First-principles data

* tetragonal (P42/nmc) ZrO2 with Sr on 6.25% of the cation sites and compensating vacancies on 3.12% of the O sites, with the dopants filling adjacent cation planes in turn, normal to the polar phase's b axis, stress-free, Zr30Sr2O62 cell: r2SCAN+rVV10 mean Born effective charge of Sr 2.62 e, mean Born effective charge of Zr 5.40 e, mean Born effective charge of O -2.70 e
* Sr-doped monoclinic HfO$_2$ (P21/c) with Sr on 3.12% of cation sites and charge-compensating vacancies on 1.56% of O sites, on a (111) polar-phase template at +1% epitaxial strain, in its own energetically favored orientation, one Hf$_{31}$SrO$_{63}$ quasirandom configuration: r2SCAN+rVV10 mean Born effective charge of Sr 2.69 e, mean Born effective charge of Hf 5.13 e, mean Born effective charge of O -2.57 e